DFT (r2SCAN) gives AgSc5S8 (silver scandium sulfide) in F-43m a mean on-site interatomic force constant (IFC) for Ag of 58 N/m, a mean on-site interatomic force constant (IFC) for Sc of 139 N/m and a mean on-site interatomic force constant (IFC) for S of 120 N/m. DFT (r2SCAN) gives Ga2Al4O9 (gallium aluminum oxide) in P-3c1 (600 K) a κL along a of 6.8 W/m·K, a lattice thermal conductivity along the b axis of 6.8 W/m·K and a c-axis phonon thermal conductivity kph of 8.1 W/m·K.